Simulation summary

Formula; Functional; Remark; Nb vacancy formation energy [eV]; Self-interstitial formation energy in Nb [eV]
Nb self-diffusion along the Σ5 (310)[001] symmetric tilt grain boundary in bcc Nb; RPBE; the same calculation in r2SCAN missed its lab check; 1.41; 0.23